## Al2B4N5As [R3], Ge substituting for Al (site 2 of 2), 1 in 8
HSE06 hybrid DFT results
computed max. energy gap near E_F: 3.749 eV
computed energy separation between the highest filled and lowest empty states: 0.000 eV
total spin moment per cell: 1 Bohr magnetons
maximum atom-resolved spin moment: 0.063 Bohr magnetons

## 8H-zinc monosulfide, vanadium at the Zn position (site 2 of 4), 1 in 24
r2SCAN meta-GGA results
remark: doubtful: the run may have ended in a false, metastable or unconverged electronic or spin state
computed max. energy gap near E_F: 0.950 eV
computed energy separation between the highest filled and lowest empty states: 0.000 eV
experimental value: undoped ZnS (8H, P63mc): band gap = 3.83 eV

## Sr3Sc4O9 [R3], Y substituting for Sr (site 3 of 3), 1 in 6
HISS results
computed max. energy gap near E_F: 4.424 eV
computed energy separation between the highest filled and lowest empty states: 1.294 eV
total spin moment per cell: 1 Bohr magnetons
maximum atom-resolved spin moment: 0.066 Bohr magnetons

## SiGe [P-4m2]
TASK results
computed max. energy gap near E_F: 0.826 eV
computed energy separation between the highest filled and lowest empty states: 0.826 eV
experimental value: Si0.5Ge0.5 (alloy, amorphous): optical gap = 1.43 eV (film, hydrogenated a-Si,Ge:H, about 50 at.% Ge, magnetron sputtered, Tauc plot)